DFT results

## HfSiC2 (space group R3m), (11-20) surface, 8.3 Å film
GGA-PBEsol results
remark: doubtful: it includes the strain energy of another functional's geometry
surface energy: 1.7 J/m2

## rhombohedral elemental bismuth, (10-11) surface, 15.1 Å thick film
GGA-PBE results
surface energy: 0.3 J/m2
measured: Bi (phase not stated): mean surface energy = 0.5 J/m² (513 K)

## Hg2AsI (space group No. 160), (11-20) surface, 6.8 Å thick film
PET-OMAD-S (machine-learned potential) results
surface energy: 0.1 J/m2

## Bi2Ni (space group No. 12), (001) surface, 21.8 Å thick film
GGA-PBE results
surface energy: 0.2 J/m2

## Au2Cu (space group P-3m1), (0001) surface, 6.6 Å film
PW91 results
surface energy: 0.9 J/m2

## Al2Mg (space group No. 63), (100) surface, 6.2 Å thick film
GGA-PBE results
surface energy: 0.9 J/m2

## PdPtSi2 (space group No. 26), (010) surface, 18.3 Å thick film
PET-OMAD-S (machine-learned potential) results
surface energy: 2.1 J/m2

## B1 cadmium monoxide, (001) surface, 11.6 Å thick film
PW91 results
remark: doubtful: it includes the strain energy of another functional's geometry
surface energy: 0.6 J/m2
measured: CdO (Fm-3m): mean surface energy = 0.5 J/m² (rough surface enthalpy from heat of dissolution of powder, heat of solution calorimetry)

## aluminium antimonide (space group No. 119), (100) surface, 21.7 Å thick film
GGA-PBEsol results
surface energy: 0.5 J/m2

## GaAl4Sb5 (space group Imm2), (100) surface, 4.4 Å film
GGA-PBEsol results
surface energy: 0.5 J/m2

## orthorhombic MgSiN2 (space group Pna21), (100) surface, 7.9 Å film
MACE-MPA-0 (machine-learned potential) results
surface energy: 2.0 J/m2

## GaAlSe3 (space group Cc), (010) surface, 6.8 Å film
GGA-PBE results
surface energy: 0.1 J/m2

## MoNbN2 (space group No. 187), (11-20) surface, 4.3 Å thick film
GGA-PBEsol results
surface energy: 2.7 J/m2

## monoclinic caustic soda, (010) surface, 8.4 Å thick film
r²SCAN results
remark: doubtful: it includes the strain energy of another functional's geometry
surface energy: 0.5 J/m2

## Heusler Co2FeGe (space group No. 225), (110) surface, 4.0 Å thick film
SevenNet-0 (machine-learned potential) results
surface energy: 2.0 J/m2

## V2TaMoC4 (space group C2/m), (010) surface, 6.0 Å film
vdW-DF-cx results
remark: doubtful: it includes the strain energy of another functional's geometry
surface energy: 3.5 J/m2

## AlSc5N6 (space group No. 12), (100) surface, 13.2 Å thick film
PET-MAD-S 1.6 (machine-learned potential) results
surface energy: 1.3 J/m2

## tetragonal rutile tin(IV) oxide, (100) surface, 7.1 Å thick film
rigid-ion Morse (force field) results
surface energy: 2.2 J/m2

## pseudobrookite-type magnesium dititanate, (001) surface, 14.8 Å thick film
SevenNet-l3i5+D3(BJ) (machine-learned potential) results
surface energy: 1.4 J/m2

## NiRuGe4 (space group No. 166), (11-20) surface, 4.1 Å thick film
PET-OMAD-S (machine-learned potential) results
surface energy: 1.1 J/m2

## γ-nickel, (311) surface, 11.4 Å thick film
MEAM (force field) results
surface energy: 2.0 J/m2
measured: Ni (Fm-3m): mean surface energy = 1.9 J/m² (solid-vapour, near melting point)

## TaW (space group P2/m), (010) surface, 11.3 Å film
EAM (force field) results
surface energy: 2.3 J/m2

## Mo5Ti (space group No. 10), (100) surface, 10.9 Å thick film
EAM (force field) results
surface energy: 2.6 J/m2

## NbTiN2 (space group No. 187), (11-20) surface, 8.9 Å thick film
PW91 results
remark: doubtful: it includes the strain energy of another functional's geometry
surface energy: 2.7 J/m2